First-principles data

LaCuO3 [Pm-3m] by r²SCAN+U → total magnetic moment per atom 0.00 Bohr magnetons per atom
CuGa2AsS2 [I-4m2] by r2SCAN → compression modulus 80 GPa
CuInSnS4 [Imma] by an optimally tuned hybrid (PBE-based) → tuned short-range exact-exchange admixture 22.0 %, second central moment of the Wannier function used in the tuning procedure 2.53 Å²
Cd2SnGeAs4 [I-4] by HSE06 → calculated lowest direct bandgap 0.41 eV
YPt2Ge [Pnma] by r2SCAN → volume per atom 18.2 Å³/atom
KSrN4(100) [I41/amd] by r²SCAN+rVV10 → workfunction 1.60 eV
Sc6Ru5 [Immm] by r2SCAN → formation energy -0.50 eV atom⁻¹
BaPtIn2 [Cmcm] by r2SCAN → formation energy -0.78 eV atom⁻¹